Computed values

formula; case; theory; remark; estimated outward kinetic energy E_k retained by OH after ejection by a recoil of 11.13 eV [eV]; estimated outward kinetic energy E_k retained by OH after ejection by a recoil of 11.83 eV [eV]
rearranged form of amorphous HfO2 with F, then modified (added HF: 0.8 per nm²); recoil ejection of OH from the surface, kick along the outward normal to the group OH as a whole, which has 2 O-Hf bonds to the surface and whose O lies 2.52 Å below the highest atom, 1.19 nm² cell at 0 K; r2SCAN molecular dynamics; "not checked against measurements; a learned potential made the glass"; 0.58; 1.52